DFT results

Calculations on a Zn atom (bonded to 4 O; 2.90 Å from the defect) at interstitial H (charge -1; as a hydroxyl; nearest metals Zn at 2.5 Å, In at 2.5 Å, In at 2.5 Å, In at 2.7 Å and Zn at 2.9 Å) in amorphous In-Ga-Zn oxide (In:Ga:Zn = 4:2:3) with HSE06 on r²SCAN geometries (remark: such values missed their lab check; a learned potential made the glass; it may ionize in a larger cell; metals trap two of the electrons, and in HSE06 such forms are almost never as stable as charge +1; the sign means little, as η is near 1) yield a QCC C_Q for Zn-67 of -12.3 MHz. With HSE06 on r²SCAN geometries, we obtain for a Zn atom (bonded to 3 O; to 5 O without the defect; 2.46 Å from the defect) at an O vacancy (charge 0; the missing O was bonded to 1 In, 2 Ga and 1 Zn; nearest metals In at 1.4 Å, Ga at 1.8 Å, Zn at 2.5 Å, Ga at 2.5 Å and Ga at 3.5 Å) in amorphous InGaZnO_x (In/Ga/Zn molar ratio 1/2/1) (remark: such values missed their lab check; a learned potential made the glass) a QCC C_Q for Zn-67 of 45.3 MHz. Calculations on a Zn atom (bonded to 5 O at 1.90 to 2.27 Å) in InGaZnO4 in a low-density amorphous state at 5.53 g/cm³ (non-defective cell, melt-quench realization 4) with HSE06 on r²SCAN geometries (remark: such values missed their lab check; a learned potential made the glass) yield a QCC C_Q for Zn-67 of -22.4 MHz. Calculations on a Zn atom (bonded to 4 O; 3.66 Å from the defect) at an O vacancy holding one H (charge +1; as H on metal; the missing O was bonded to 3 In and 1 Zn; nearest metals Zn at 1.9 Å, In at 2.1 Å, In at 2.5 Å, In at 2.6 Å and Zn at 3.5 Å) in amorphous In-Ga-Zn oxide (In:Ga:Zn = 2:1:1) with r2SCAN (remark: such values missed their lab check; a learned potential made the glass) yield a QCC C_Q for Zn-67 of -9.0 MHz and a ηQ of 0.54.